Calculated properties

## cubic CdTe, point defect H(i), charge state -1
DFT (r2SCAN) results
remark: such values missed their lab check, which had only other elements
initial-state Cd 3d binding-energy shift from the perfect crystal (mean over 2 atoms 5.4 Å from the defect's centre, the lower in value of 2 sorts there): -0.28 eV
initial-state Cd 3d binding-energy shift from the perfect crystal (one atom 5.4 Å from the defect's centre, the higher in value of 2 sorts there): -0.21 eV